Computed values

1. NiAs-type SnAu, +0.5% strain applied along the [0001] axis: HSE12 computed electronic band gap 0.00 eV; vs expt.: unstrained SnAu (B8_1, P63/mmc): band gap = 0 eV (a metal, no gap)